Simulation summary

compound & case & functional & mean length of the As atom's bonds to the host (in the top atomic layer) [Å] & mean length of the As atom's bonds to the host (in the second atomic layer) [Å] & mean length of the As atom's bonds to the host (in the third atomic layer) [Å] & mean length of the As atom's bonds to the host (in the fourth atomic layer) [Å] & mean length of the As atom's bonds to the host (in the sixth atomic layer) [Å] \\
\hline
clean (110) surface of AlSb & neutral As atom on Sb's site, 1.61 nm² supercell & r²SCAN+rVV10 & 2.45 & 2.50 & 2.52 & 2.50 & 2.50 \\